Simulation summary

Si2O3(OH)2·2H2O (P1, triclinic) by r2SCAN+rVV10 => formation enthalpy -1.83 eV/atom; vs experimental value: H6Si2O7 (phase not stated): formation enthalpy = -638 kcal/mol (298 K)
Ba4Bi3 (I-43d) by DFT-r2SCAN => density ρ 6.42 g/cm3, formation energy with respect to competing phases 21 meV per atom, cohesive energy 3.30 eV/atom, DOS at the Fermi level 1.06 per eV per atom
normal spinel MgAl2O4 by diffusion Monte Carlo on cohesion (with LDA's fixed nodes) => DMC cohesive energy 6.11 eV/atom; vs experimental value: cohesive energy = 6.101 eV per atom
FrCs3Cl4 (Im-3m) by r2SCAN+rVV10 => formation enthalpy -2.32 eV/atom
Ag2ReI6 (R-3), transition: Néel by r2SCAN linear response => Curie-Weiss temperature from linear response -193 K
BaMn(BO3)2 (R-3, rhombohedral) by r2SCAN+rVV10 => theoretical lowest direct bandgap 2.60 eV
Cs2Pb2O3 (R-3m, rhombohedral) by an optimally tuned hybrid (PBE-based) => tuned short-range Hartree–Fock exchange fraction 20.4 %, Wannier spread Ω of the orbital used for tuning 1.55 Å²
In2SnTe4 (C2/c, monoclinic) by r2SCAN+rVV10 => formation enthalpy -0.34 eV/atom
Rb2BaTa2O7 (I4/mmm) by DFT-r2SCAN => formation enthalpy -2.97 eV/atom
MgCrP2O7 (C2, monoclinic) by r2SCAN+U => density ρ 3.43 g/cm3, formation energy with respect to competing phases 20 meV per atom
NaYbTeBr (P4/mmm, tetragonal) by r2SCAN+rVV10 => magnetization M 0.00 μB per atom
NaCuTeF (P4/nmm) by DFT-r2SCAN => density ρ 4.72 g/cm3, formation energy with respect to competing phases 166 meV per atom, cohesive energy 3.38 eV/atom, DOS at the Fermi level 0.45 per eV per atom
SCl3F3 (I-4, tetragonal) by r2SCAN+D4 => formation enthalpy -0.86 eV/atom
Pd2HgTe (Fm-3m) by r2SCAN+rVV10 => shear modulus μ 12 GPa, Young modulus 34 GPa
CsAlTiO4 (R3m) by DFT-r2SCAN => formation enthalpy -3.01 eV/atom
Be2CrF6 (C2/m, monoclinic) by r2SCAN+U => highest magnetic moment on any atom 2.91 μB, saturation magnetization 0.00 T, energy of the lowest non-ferromagnetic order relative to the ferromagnetic state -513 meV per magnetic atom
defect chalcopyrite HgGa2S4 by DFT-r2SCAN => density ρ 4.85 g/cm3, formation energy with respect to competing phases -28 meV per atom, cohesive energy 3.24 eV/atom; vs experimental value: density = 4.9 g/cm³
Cd2VO3(PO4) (Cm, monoclinic) by B3LYP => theoretical lowest direct bandgap 4.93 eV, density ρ 4.61 g/cm3
Ca2AlVO6 (R-3, rhombohedral) by r2SCAN+U => density ρ 4.11 g/cm3, formation energy with respect to competing phases 47 meV per atom
Pd, spin-unpolarized by DFT-PBE => density ρ 11.53 g/cm3, cohesive energy 3.71 eV/atom, DOS at the Fermi level 2.57 per eV per atom; vs experimental value: Pd (Fm-3m): density = 12 g/cm³ (at STP); Pd (fcc, Fm-3m): cohesive energy = 3.91 eV per atom (sublimation energy)
W2Co3Si (P63/mmc, hexagonal) by DFT-r2SCAN => density ρ 13.41 g/cm3, cohesive energy 5.97 eV/atom, DOS at the Fermi level 0.89 per eV per atom
Zr2NiSiP (P63/mmc, hexagonal) by DFT-r2SCAN => shear modulus μ 76.9 GPa, Young modulus 198 GPa
Cs2PdI2Cl4 (I4/mmm, tetragonal) by DFT-HSE06 => theoretical VBM–CBM gap 1.52 eV
hexagonal Na3P (P63/mmc, hexagonal) by r2SCAN+rVV10 => magnetization M 0.00 μB per atom